Simulation summary

Calculations on orthorhombic CaZrMn₂Co₂ intermetallic in Imm2 (-1% biaxial strain parallel to (001)) with DFT (LDA) yield a density of states within about 0.2 eV of the Fermi level of 1.178 states/eV per atom, a spin polarisation near the Fermi level of -5.69 % and a largest spin moment on one atom of 1.374 μB.
Calculations on a sheet of MoSe2 (+1.2% uniaxial strain in its plane, at right angles to a shortest lattice vector) with Stillinger-Weber (force field) yield a lowest optical phonon at the zone centre (negative if imaginary) of 166.5 cm⁻¹.